First-principles data

vdW-DF-cx gives Zr2Pt2TeS2Se5 [Pm] a density of states within about 0.4 eV of the Fermi level of 0.162 states/eV per atom. HISS gives a neutral gallium-on-titanium antisite in TiGa6 [P63/mmc] (supercell size: 28 atoms) a density of states within about 0.4 eV of the Fermi level of 0.279 states/eV per atom. r2SCAN meta-GGA gives V7Ni [Im-3m] a density of states within about 0.4 eV of the Fermi level of 1.311 states/eV per atom. HSE06 hybrid DFT gives a neutral vanadium vacancy (site 2 of 6) in V16SiC4 [C2/m] (supercell size: 42 atoms) a density of states within about 0.4 eV of the Fermi level of 0.504 states/eV per atom. DFT-LDA predicts that a substitutional indium impurity at the copper site (12-fold site) in eta-Ti3Cu3O (site fraction 1/12) (remark: doubtful: the average over energy may be far from the value at the Fermi level itself, and can even change the other way) has a density of states within about 0.4 eV of the Fermi level of 0.898 states/eV per atom. HSE06 hybrid DFT gives a neutral Au-on-Zn antisite in SrAuZn2Ga [I4mm] (25-atom cell) a density of states within about 0.4 eV of the Fermi level of 0.392 states/eV per atom. DFT (PBEsol) predicts that Ta2Ru2GaAl [Amm2] (remark: doubtful: it relaxed to a cell whose proportions differ from the given one's by over 8%) has a density of states within about 0.4 eV of the Fermi level of 0.610 states/eV per atom. mBEEF gives Ti4CrN4 [I4/m] a density of states within about 0.4 eV of the Fermi level of 0.430 states/eV per atom, a spin polarisation near the Fermi level of -13.90 % and a largest spin moment on one atom of 2.358 μB.